Computed values

When Cu with 0.2% Ta, 200 nm grains and Σ5(100) twist boundaries is calculated with PBE activation and segregation energies in a Korhonen-type stress, solute and void model, the log10 TTF (hours) is 4.53.
When Lu2Te3 (R-3, #148) is calculated with HSE06, the calculated energy band gap is 1.49 eV.
When YScGeI (P3m1, #156) is calculated with r2SCAN, the theoretical density is 4.97 g/cm3, the cohesive energy per atom is 4.26 eV per atom and the density of states at the Fermi level is 0.615 per eV per atom.
When Ir3Zn on Ir(111) at 200 °C and +2% strain is calculated with VASP (RPBE), the center of the d band is -1.75 eV, the minimum exchange energy with the second layer is -0.43 eV, the adsorption energy (ΔE_ads) for CO is -1.86 eV, the νM–CO (atop) is 507 1/cm and the C–O stretching mode of atop-bound CO is 2037 1/cm.
When SrAlO(BO3) (Pccn, #56) is calculated with r2SCAN, the net magnetic moment μ is 0.00 Bohr magnetons per atom.
When the H/Si2/H stack (strain −1.7%, 1.5E13 electrons/cm²) is calculated with VASP (PBE, rigid bands), the Stark shift ΔEg is -6 meV, the VG is 2.39 V and the capacitive equivalent oxide thickness (CET) is 1.67 nm.
When Ba2Cu2ThTe5 (C2/m, #12) is calculated with HSE06, the calculated energy band gap is 0.71 eV.
When Ca2CuSi2 (Cmcm) is calculated with r2SCAN, the ΔEf is -0.49 eV per atom.
When Cs2KYF6 (Fm-3m, #225) is calculated with r2SCAN, the theoretical density is 4.01 g/cm3, the formation energy with respect to competing phases is -20 meV atom⁻¹ and the cohesive energy per atom is 4.76 eV per atom.
We ran r2SCAN on a (110)-oriented CaAuPb surface (F-43m, #216) and found that its surface energy per unit area is 0.73 J/m^2.
We ran r2SCAN on ThNi2Ge2 (I4/mmm) and found that its net magnetic moment μ is 0.00 Bohr magnetons per atom.
When Ca2TeS (R-3m, #166) is calculated with r2SCAN, the theoretical density is 3.62 g/cm3, the formation energy with respect to competing phases is 53 meV atom⁻¹ and the cohesive energy per atom is 4.49 eV per atom.
When the (01-11) surface of Pt2In3 (P-3m1) is calculated with r2SCAN+rVV10, the E_vac − EF is 4.28 eV.
When the (001) surface of BaHf2Pd2 (I4/mmm) is calculated with r2SCAN, the E_vac − EF is 2.15 eV.
We ran r2SCAN on Rb4CdO3 (Cc) and found that its theoretical density is 4.16 g/cm3 and its cohesive energy per atom is 2.75 eV per atom.
When K4CdBeO4 (I222, #23) is calculated with r2SCAN, the ΔEf is -1.57 eV per atom.